First-principles data

Formula	Case	Theory	Remark	Result
silicon (100) surface in the 2×1 reconstruction with one fluorine atom bonded to each dimer atom	C atom (bonded to 3 H and N; one of 10 alike) of intact adsorbed Ta(NMe2)5, θ = 0.85 nm⁻²	r2SCAN on r2SCAN+rVV10 geometries	at best metastable, as a reacted form is lower	Bader charge on C in the ground state 0.42 e; QTAIM charge of C in the presence of the core hole, including the hole's charge -0.76 e; Bader electrons gained by the adsorbate upon core-hole creation (overestimates the charge transfer) 0.12; range of initial-state C 1s core-level shifts among like atoms (max − min) 0.79 eV
WOCl4 on Si-terminated tetragonal WSi2(112) with 6.4 preadsorbed Cl atoms per nm²	in-plane cell area 1.24 nm²	r2SCAN+rVV10//rev-vdW-DF2	the same calculation in rev-vdW-DF2 missed its lab check on clean surfaces; the surface itself rearranges; an adsorbed state may be short-lived; the layer has a lower arrangement that the search missed; may include a further rebuilding of the surface; the clean surface was searched harder than the layer; it binds differently on the clean surface	adsorption energy difference from the bare surface (positive if weaker) 2.05 eV
NO adlayer on Al-terminated Ni2Al3(10-11)	in-plane cell area 1.21 nm²	rev-vdW-DF2	not checked against measurements; the surface itself rearranges; at best metastable in rev-vdW-DF2	E_ads per adsorbate at 5.8 nm⁻² (average, negative = bound) -3.85 eV
aqueous-phase Si–N bond breaking by H3PO4 in silicon nitride modeled by the SiF3-NHSiH3 cluster	microsolvated by 2 extra waters, 1 mol/L etchant, associative route	r2SCAN-D4/SMD//B3LYP-D4	this method missed its lab check; rough, as its top isn't a saddle; ωB97M-V's Si-N barriers are far below those from measured etch rates	ΔG‡ at 25 °C (maximum rise in G from the reactants or any prior on- or off-path minimum) 42.5 kJ/mol; base-10 logarithm of the per-bond Eyring rate in s⁻¹ at 25 °C and an etchant concentration of 1 mol L⁻¹ 5.4
a (001) superlattice of perovskite SrTiO3 and SrZrO3	3 and 1 cation planes in turn, stress-free, space group Pc, pseudocubic axes a ≤ b	r2SCAN+rVV10	not checked against measurements; its symmetry isn't settled	a-axis length 3.950 Å; b 3.950 Å; lattice parameter c 3.955 Å; volume per formula unit 61.71 Å3; ⟨B–X–B⟩ angle (B = octahedral cation, X = bridging anion) 167.8 deg; maximum deviation of the cell angles from 90° 0.1 deg
gaseous Cr(C2H4)(CO)5	name: pentacarbonyl(ethylene)chromium	binary-encounter-Bethe (BEB) theory on G0W0 levels//ωB97X-D3(BJ)	not checked against measurements	total electron-impact ionization cross section at the peak 24.9 Å²; incident electron energy at maximum ionization cross section 89 eV
diamond (C)	Ni_{C} defect, charge -1, spin 3/2, about Td symmetry, nucleus: C with 4 C at 1.52 to 1.54 Å, 5.05 Å from the atom with the most spin, mean of 12 alike	HSE06	-	isotropic ¹³C hyperfine coupling constant 1.13 MHz; dipolar part of the ¹³C hyperfine interaction, (A∥ − A_iso)/2 0.29 MHz; spin density integrated over the atom's Voronoi cell 0.004 electrons; net s-electron spin within the atom's projector augmented-wave sphere 0.001 electrons; integrated p spin density inside the atomic PAW sphere 0.002 electrons
monoclinic HfO2	Au_{Hf} defect, net charge -3, off-centre Au in the optimised geometry, akin to an interstitial with an adjacent vacancy	r²SCAN	-	gold–oxygen separation for the 4th closest O in the combined coordination environment of Au and its unrelaxed site 2.67 Å; longitudinal spring constant between gold and its 4th nearest oxygen atom among the neighbors of its relaxed and initial positions 1.9 eV/Å²; gold–oxygen separation for the 5th closest O in the combined coordination environment of Au and its unrelaxed site 3.09 Å; longitudinal spring constant between gold and its 5th nearest oxygen atom among the neighbors of its relaxed and initial positions 0.2 eV/Å²; gold–oxygen separation for the 6th closest O in the combined coordination environment of Au and its unrelaxed site 3.23 Å; longitudinal spring constant between gold and its 6th nearest oxygen atom among the neighbors of its relaxed and initial positions -0.3 eV/Å²